Computed values

formula, symmetry, case, theory, result
ZrTiNi2Ge4, P4mm, "Bi_Ge (site 1 of 3), 1/16 substitution", DFT-HSE06, density of states within about 0.4 eV of the Fermi level 0.484 states/eV per atom
CoNi2Cu3Al6, Cmmm, "Cd_Al (8-fold site), 16.7% Cd substitution", DFT-r2SCAN, density of states within about 0.4 eV of the Fermi level 0.298 states/eV per atom; spin polarisation near the Fermi level -2.59 %; net spin moment of the cell 0.487 μB; largest spin moment on one atom 0.584 μB
Hf4CuGaC2, P-6m2, "Li_Cu, 1/4 substitution", DFT-PBEsol, density of states within about 0.4 eV of the Fermi level 0.509 states/eV per atom
Sc3Si5, P-62m, -, MS2, density of states within about 0.4 eV of the Fermi level 0.336 states/eV per atom
TaNi6Zn, P4/mmm, "W_Ta, 1/4 substitution", DFT-r2SCAN, density of states within about 0.4 eV of the Fermi level 0.700 states/eV per atom
HfNbTe4, P-3m1, -, rVV10, density of states within about 0.4 eV of the Fermi level 0.498 states/eV per atom
Pd6S, P-31c, "Ni_Pd, 1/36 substitution", DFT-r2SCAN, density of states within about 0.4 eV of the Fermi level 0.612 states/eV per atom
Ca5Al4, C2/m, "Sn_Al (next to 1 Al), 1/16 substitution", DFT-HSE06, density of states within about 0.4 eV of the Fermi level 0.523 states/eV per atom
HfZr2Ti3N6, P2/m, -, N12, density of states within about 0.4 eV of the Fermi level 0.455 states/eV per atom
Ti2Co2NiSi4, P-3m1, -, DFT-PBEsol, density of states within about 0.4 eV of the Fermi level 0.452 states/eV per atom; shear modulus (Hill average) 74.48 GPa; Young's modulus (Hill average) 195.3 GPa; elastic constant C11 260.3 GPa; elastic constant C12 150.3 GPa; elastic constant C13 108.4 GPa
InGa3Se4, Pm-3m, -, GAM, density of states within about 0.4 eV of the Fermi level 0.459 states/eV per atom; highest zone-centre vibration of the computed cell 122.0 cm⁻¹
Ti2Mo2N3, I4/mmm, "neutral V_N (next to 4 Mo and 2 Ti), supercell size: 35 atoms", r2SCAN+SOC, density of states within about 0.4 eV of the Fermi level 0.461 states/eV per atom
TiCuAl2, Cm, "Hf_Ti, 1/9 substitution", DFT-r2SCAN, density of states within about 0.4 eV of the Fermi level 0.594 states/eV per atom
HfTa4VC4, P2/m, "S_C (next to 2 Hf, 3 Ta and 1 V), 1/16 substitution", DFT-r2SCAN, density of states within about 0.4 eV of the Fermi level 0.358 states/eV per atom
AgCu7, P2/m, "neutral V_Cu (site 1 of 5), supercell size: 32 atoms", optPBE-vdW, density of states within about 0.4 eV of the Fermi level 0.287 states/eV per atom
A15 Cr3Rh, -, "Hf_Rh, 25% Hf substitution", DFT-r2SCAN, density of states within about 0.4 eV of the Fermi level 1.147 states/eV per atom